Calculated properties

SiLaAlOx glass (Si:La:Al = 61:32:7)
functional: hybrid DFT (HSE06)
remark: a learned potential made the glass
theoretical band gap (tail states included): 5.897 eV

Al-Si-O-N glass (cation ratio Al:Si = 57:43, N/(N+O) = 0.39)
functional: hybrid DFT (HSE06)
remark: a learned potential made the glass
theoretical band gap (tail states included): 4.095 eV

amorphous Si92Ta8 oxide
functional: hybrid DFT (HSE06)
remark: a learned potential made the glass
theoretical band gap (tail states included): 6.054 eV

amorphous Al47Si42Ta11 oxynitride with 14% N
functional: hybrid DFT (HSE06)
remark: a learned potential made the glass
theoretical band gap (tail states included): 4.325 eV

Si-Al-Sc-Y-O-N glass (cation ratio Si:Al:Sc:Y = 50:24:17:9, N/(N+O) = 0.29)
functional: hybrid DFT (HSE06)
remark: a learned potential made the glass
theoretical band gap (tail states included): 4.521 eV

SiYOx glass (Si:Y = 74:26)
functional: DFT (r2SCAN)
remark: a learned potential made the glass
theoretical band gap (tail states included): 4.785 eV

amorphous Si49Y42Al9 oxynitride with 10% N
functional: DFT (r2SCAN)
remark: a learned potential made the glass
theoretical band gap (tail states included): 4.064 eV

amorphous Si87La13 oxynitride with 27% N
functional: hybrid DFT (HSE06)
remark: a learned potential made the glass
theoretical band gap (tail states included): 4.871 eV

MgSiAlTiOx glass (Mg:Si:Al:Ti = 56:33:6:5)
functional: hybrid DFT (HSE06)
remark: a learned potential made the glass
theoretical band gap (tail states included): 5.063 eV

SiMgLaAlOx glass (Si:Mg:La:Al = 39:28:17:16)
functional: hybrid DFT (HSE06)
remark: a learned potential made the glass
theoretical band gap (tail states included): 5.614 eV

Si-La-O-N glass (cation ratio Si:La = 57:43, N/(N+O) = 0.12)
functional: hybrid DFT (HSE06)
remark: a learned potential made the glass
theoretical band gap (tail states included): 4.992 eV

amorphous Si74Al18La8 oxide
functional: DFT (r2SCAN)
remark: a learned potential made the glass
theoretical band gap (tail states included): 4.288 eV

SiTaScOx glass (Si:Ta:Sc = 66:24:10)
functional: hybrid DFT (HSE06)
remark: a learned potential made the glass
theoretical band gap (tail states included): 5.053 eV

amorphous La36Si36Mg22Ti6 oxynitride with 23% N
functional: DFT (r2SCAN)
remark: a learned potential made the glass
theoretical band gap (tail states included): 2.871 eV

amorphous Si68La21Al11 oxynitride with 33% N
functional: hybrid DFT (HSE06)
remark: a learned potential made the glass
theoretical band gap (tail states included): 4.419 eV

amorphous Al49Si39La12 oxide
functional: DFT (r2SCAN)
remark: a learned potential made the glass
theoretical band gap (tail states included): 4.240 eV

amorphous Si79Mg21 oxide
functional: hybrid DFT (HSE06)
remark: a learned potential made the glass
theoretical band gap (tail states included): 5.551 eV

amorphous Si60Ta25La15 oxide
functional: hybrid DFT (HSE06)
remark: a learned potential made the glass
theoretical band gap (tail states included): 5.396 eV

Si-Ta-Mg-Al-O-N glass (cation ratio Si:Ta:Mg:Al = 57:20:15:8, N/(N+O) = 0.26)
functional: DFT (r2SCAN)
remark: a learned potential made the glass
theoretical band gap (tail states included): 3.009 eV

amorphous Al57Si26Y17 oxide
functional: hybrid DFT (HSE06)
remark: a learned potential made the glass
theoretical band gap (tail states included): 5.447 eV

amorphous Si81Ta14Y5 oxide
functional: hybrid DFT (HSE06)
remark: a learned potential made the glass
theoretical band gap (tail states included): 5.436 eV

AlSiTaOx glass (Al:Si:Ta = 43:29:28)
functional: hybrid DFT (HSE06)
remark: a learned potential made the glass
theoretical band gap (tail states included): 4.912 eV

amorphous Al73Si20Ti7 oxide
functional: hybrid DFT (HSE06)
remark: a learned potential made the glass
theoretical band gap (tail states included): 4.546 eV

amorphous Si79Sc21 oxide
functional: DFT (r2SCAN)
remark: a learned potential made the glass
theoretical band gap (tail states included): 4.314 eV